crystal, space group, system, functional, remark, result
Fe2Ru9Cu, P4/mmm, -, v2-sregTM, -, net moment 0.11 μB/atom
HfCuPb, Pnma, "biaxially strained by +2% in the (100) plane, cell otherwise fixed", MACE-MPA-0 (machine-learned potential), doubtful: it relaxed to a cell whose proportions differ from the given one's by over 8%, "energy relative to the unstrained cell 10.50 meV/atom; mean in-plane stress, positive in tension 3.931 GPa"
BAl4AsSb4, Imm2, -, B3LYP, -, calculated band gap 0.97 eV
Ti2N2BrI, Pmm2, -, r²SCAN+D3(BJ), -, bulk modulus 49 GPa
Zn5SeTe4, Cm, -, DFT (LDA), -, calculated smallest direct gap 0.877 eV
B19 TiPd, Pmma, -2.4% [100] uniaxial strain, DFT-PBEsol, -, "density of states within about 0.2 eV of the Fermi level 1.185 states/eV per atom; mean Fermi velocity 2.856 10⁵ m/s; energy relative to the unstrained cell 4.670 meV/atom; uniaxial stress, positive in tension -4.402 GPa"
Pt3Ni3Ge4, Cm, -, DFT-r2SCAN, -, shortest distance from Pt to its first shell of neighbours 2.440 Å; longest distance from Pt to its first shell of neighbours 2.875 Å
AlSbSe2Te, P3m1, -, vdW-DF3-opt2, -, energy of formation -0.48 eV/atom
SrCuMnGe2, I-4m2, +1% [001] uniaxial strain, DFT-HSE06, -, density of states within about 0.2 eV of the Fermi level 0.225 states/eV per atom; spin polarisation near the Fermi level 25.53 %; largest spin moment on one atom 4.263 μB
NbAu4, I4/m, -, DFT (LDA), -, calculated band gap 0.00 eV
NbRu2Al3, P4/mmm, -, DFT-PBEsol, without LO-TO splitting, top optical phonon 350 cm-1
AgAuBi8, C222, -, DFT-PBEsol, -, volume 29.0 Å³/atom